Computed values

According to r2SCAN, CdHfAs2 (#166) has a density of states within about 0.2 eV of the Fermi level of 0.192 states/eV per atom and a mean Fermi velocity of 5.183 10⁵ m/s.
According to TM, Nb2Ru4Mo3 (#164) has a density of states within about 0.2 eV of the Fermi level of 1.002 states/eV per atom.